First-principles data

formula & symmetry & functional & incompressibility [GPa] \\
\hline
TaRh4 & I4/mmm & PET-OMat-S (machine-learned potential) & 231 \\